Simulation summary

According to PET-MAD-S 1.6 (machine-learned potential), Al3InSe4 (Pm-3m) has a lowest zone-center optical phonon frequency (negative if imaginary) of 53.41 cm⁻¹. According to B3PW91, cubic perovskite BaSiO3 (Pm-3m) has a calculated electronic band gap of 3.47 eV.